First-principles data

Task: estimate the r2SCAN+rVV10 shifted to the HSE06 gap result for Sr2PbBiP (P21/m).
Answer: n(0) 3.85, high-frequency dielectric constant ε<sub>∞</sub> 14.8, real refractive index (589 nm) 3.45, long-wavelength birefringence 1.361, birefringence (λ = 589 nm) 2.083 and direct absorption edge (α = 1 μm⁻¹) 0.87 eV

Q: What does r2SCAN+U shifted to the HSE06 gap give for Fe2CrO5 (C2/c)?
A: The n(0) is 2.52, the high-frequency dielectric constant ε<sub>∞</sub> is 6.37, the real refractive index (589 nm) is 3.13, the long-wavelength birefringence is 0.152, the birefringence (λ = 589 nm) is 0.508 and the direct absorption edge (α = 1 μm⁻¹) is 2.10 eV.

Q: What does r2SCAN shifted to the HSE06 gap give for CaAu(SeO<sub>3</sub>)<sub>2</sub> (C2/c)?
A: The n(0) is 1.98, the high-frequency dielectric constant ε<sub>∞</sub> is 3.93, the real refractive index (589 nm) is 2.15, the long-wavelength birefringence is 0.309, the birefringence (λ = 589 nm) is 0.658 and the direct absorption edge (α = 1 μm⁻¹) is 2.36 eV.

Task: estimate the r2SCAN shifted to the HSE06 gap result for TaFeRuGa (F-43m).
Answer: n(0) 4.62, high-frequency dielectric constant ε<sub>∞</sub> 21.4, real refractive index (589 nm) 5.45, direct absorption edge (α = 1 μm⁻¹) 1.45 eV, calculated excess of the optical onset over the energy gap 0.33 eV and direct absorption edge (α = 10 μm⁻¹) 1.66 eV

Q: What does r2SCAN shifted to the HSE06 gap give for CuHgSeCl (Pbam)?
A: The n(0) is 2.56, the high-frequency dielectric constant ε<sub>∞</sub> is 6.56, the real refractive index (589 nm) is 2.99, the long-wavelength birefringence is 0.374, the birefringence (λ = 589 nm) is 0.757 and the direct absorption edge (α = 1 μm⁻¹) is 1.92 eV.

Q: What does r2SCAN shifted to the HSE06 gap + spin-orbit coupling give for Bi<sub>2</sub>SeCl<sub>2</sub> (C2/m)?
A: The n(0) is 4.06, the high-frequency dielectric constant ε<sub>∞</sub> is 16.5, the real refractive index (589 nm) is 3.09, the long-wavelength birefringence is 2.074, the birefringence (λ = 589 nm) is 0.551 and the direct absorption edge (α = 1 μm⁻¹) is 0.41 eV.

Task: estimate the r2SCAN+rVV10 shifted to the HSE06 gap result for Cs<sub>2</sub>SrCeSe<sub>4</sub> (P2/m).
Answer: n(0) 2.25, high-frequency dielectric constant ε<sub>∞</sub> 5.08, real refractive index (589 nm) 2.61, long-wavelength birefringence 0.172, birefringence (λ = 589 nm) 0.399 and direct absorption edge (α = 1 μm⁻¹) 2.12 eV

Task: estimate the r2SCAN+U shifted to the HSE06 gap result for MnSO4·H2O (C2/c).
Answer: n(0) 1.60, high-frequency dielectric constant ε<sub>∞</sub> 2.57, real refractive index (589 nm) 1.62, long-wavelength birefringence 0.062, birefringence (λ = 589 nm) 0.064 and Abbe number 71
Measurements on MnSO4·H2O (C2/c) find a refractive index of 1.595 (szmikite, at 589 nm).

Task: estimate the r2SCAN+rVV10 shifted to the HSE06 gap result for LiSO<sub>3</sub>Cl (C2/m).
Answer: n(0) 1.58, high-frequency dielectric constant ε<sub>∞</sub> 2.51, real refractive index (589 nm) 1.60, long-wavelength birefringence 0.126, birefringence (λ = 589 nm) 0.137 and Abbe number 59

Q: What does r2SCAN shifted to the HSE06 gap give for LiYAuAl (F-43m)?
A: The n(0) is 4.43, the high-frequency dielectric constant ε<sub>∞</sub> is 19.7, the real refractive index (589 nm) is 4.02, the direct absorption edge (α = 1 μm⁻¹) is 1.41 eV, the calculated excess of the optical onset over the energy gap is 1.00 eV and the direct absorption edge (α = 10 μm⁻¹) is 1.44 eV.

Task: estimate the r2SCAN+rVV10 shifted to the HSE06 gap result for NpCl<sub>6</sub> (R-3).
Answer: n(0) 2.14, high-frequency dielectric constant ε<sub>∞</sub> 4.56, real refractive index (589 nm) 2.38, long-wavelength birefringence 0.013, birefringence (λ = 589 nm) 0.014 and direct absorption edge (α = 1 μm⁻¹) 2.71 eV

Q: What does r2SCAN shifted to the HSE06 gap give for LiAs (P2<sub>1</sub>/c)?
A: The n(0) is 3.41, the high-frequency dielectric constant ε<sub>∞</sub> is 11.6, the real refractive index (589 nm) is 4.18, the long-wavelength birefringence is 0.056, the birefringence (λ = 589 nm) is 0.581 and the direct absorption edge (α = 1 μm⁻¹) is 1.48 eV.

Q: What does r2SCAN+rVV10 shifted to the HSE06 gap give for Tl<sub>2</sub>ThSnS<sub>4</sub> (P2/m)?
A: The n(0) is 2.96, the high-frequency dielectric constant ε<sub>∞</sub> is 8.76, the real refractive index (589 nm) is 3.47, the long-wavelength birefringence is 0.111, the birefringence (λ = 589 nm) is 0.147 and the direct absorption edge (α = 1 μm⁻¹) is 1.86 eV.

Task: estimate the r2SCAN+U shifted to the HSE06 gap result for SmCrTeO<sub>6</sub> (P-31c).
Answer: n(0) 1.93, high-frequency dielectric constant ε<sub>∞</sub> 3.74, real refractive index (589 nm) 1.97, long-wavelength birefringence 0.070, birefringence (λ = 589 nm) 0.078 and Abbe number 40

Task: estimate the r2SCAN+rVV10 shifted to the HSE06 gap result for C<sub>24</sub>H<sub>26</sub>N<sub>4</sub>O<sub>4</sub> (P-1).
Answer: n(0) 1.81, high-frequency dielectric constant ε<sub>∞</sub> 3.29, real refractive index (589 nm) 1.91, long-wavelength birefringence 0.556, birefringence (λ = 589 nm) 0.742 and direct absorption edge (α = 1 μm⁻¹) 3.34 eV

Task: estimate the r2SCAN+rVV10 shifted to the HSE06 gap result for ordered KI<sub>0.25</sub>Br<sub>0.75</sub> (Pm-3m).
Answer: n(0) 1.64, high-frequency dielectric constant ε<sub>∞</sub> 2.69, real refractive index (589 nm) 1.67, Abbe number 34, direct absorption edge (α = 1 μm⁻¹) 5.42 eV and calculated excess of the optical onset over the energy gap 0.02 eV

Q: What does r2SCAN shifted to the HSE06 gap give for ScMoO4Cl (C2/m)?
A: The n(0) is 1.89, the high-frequency dielectric constant ε<sub>∞</sub> is 3.56, the real refractive index (589 nm) is 1.94, the long-wavelength birefringence is 0.018, the birefringence (λ = 589 nm) is 0.020 and the Abbe number is 25.

Task: estimate the r2SCAN+rVV10 shifted to the HSE06 gap result for C<sub>6</sub>H<sub>5</sub>OF (P2<sub>1</sub>).
Answer: n(0) 1.75, high-frequency dielectric constant ε<sub>∞</sub> 3.05, real refractive index (589 nm) 1.79, long-wavelength birefringence 0.276, birefringence (λ = 589 nm) 0.305 and Abbe number 25

Q: What does r2SCAN+rVV10 shifted to the HSE06 gap give for C<sub>6</sub>H<sub>12</sub>O<sub>4</sub>S (P2<sub>1</sub>)?
A: The n(0) is 1.68, the high-frequency dielectric constant ε<sub>∞</sub> is 2.82, the real refractive index (589 nm) is 1.70, the long-wavelength birefringence is 0.027, the birefringence (λ = 589 nm) is 0.029 and the Abbe number is 59.

Task: estimate the r2SCAN+rVV10 shifted to the HSE06 gap result for C<sub>10</sub>H<sub>3</sub>Br<sub>2</sub>Cl<sub>2</sub>IN<sub>2</sub> (P1).
Answer: n(0) 1.89, high-frequency dielectric constant ε<sub>∞</sub> 3.59, real refractive index (589 nm) 1.96, long-wavelength birefringence 0.139, birefringence (λ = 589 nm) 0.156 and Abbe number 20

Q: What does r2SCAN shifted to the HSE06 gap give for Sr<sub>2</sub>CePtO<sub>6</sub> (C2/m)?
A: The n(0) is 2.21, the high-frequency dielectric constant ε<sub>∞</sub> is 4.90, the real refractive index (589 nm) is 2.30, the long-wavelength birefringence is 0.038, the birefringence (λ = 589 nm) is 0.044 and the Abbe number is 17.

Q: What does r2SCAN+U shifted to the HSE06 gap give for Sr<sub>3</sub>Cr<sub>2</sub>HfO<sub>9</sub> (C2)?
A: The n(0) is 2.29, the high-frequency dielectric constant ε<sub>∞</sub> is 5.26, the real refractive index (589 nm) is 2.51, the long-wavelength birefringence is 0.262, the birefringence (λ = 589 nm) is 0.524 and the direct absorption edge (α = 1 μm⁻¹) is 2.66 eV.

Task: estimate the r2SCAN shifted to the HSE06 gap + spin-orbit coupling result for Sr2Bi2O2S3 (C2/m).
Answer: n(0) 2.82, high-frequency dielectric constant ε<sub>∞</sub> 7.95, real refractive index (589 nm) 3.36, long-wavelength birefringence 0.844, birefringence (λ = 589 nm) 1.487 and direct absorption edge (α = 1 μm⁻¹) 1.72 eV

Task: estimate the r2SCAN shifted to the HSE06 gap result for ordered Na<sub>0.5</sub>Li<sub>0.5</sub>YbF<sub>4</sub> (Cmcm).
Answer: n(0) 1.42, high-frequency dielectric constant ε<sub>∞</sub> 2.03, real refractive index (589 nm) 1.43, long-wavelength birefringence 0.004, birefringence (λ = 589 nm) 0.004 and Abbe number 160